DFT results

rhombohedral lithium silver chloride (LiAgCl2) in R-3m by PET-MAD-S 1.6 (machine-learned potential) => elastic constant C44 14.92 GPa
hexagonal zirconium indium aluminum carbide (Zr4InAlC2) in P-6m2 by SevenNet-0 (machine-learned potential) => elastic constant C44 44.48 GPa
trigonal Ge3S2Se in P-3m1 by DFT-PBEsol => elastic constant C44 73.27 GPa, Poisson's ratio (Hill average) 0.203, longitudinal speed of sound in a polycrystal 5.245 km/s, transverse speed of sound in a polycrystal 3.201 km/s, elastic Debye temperature 388.9 K
tetragonal TaSiC2 in P-4m2 by PET-OMat-S (machine-learned potential) => elastic constant C44 47.88 GPa, Poisson's ratio (Hill average) 0.363, longitudinal speed of sound in a polycrystal 5.824 km/s, transverse speed of sound in a polycrystal 2.702 km/s, elastic Debye temperature 391.5 K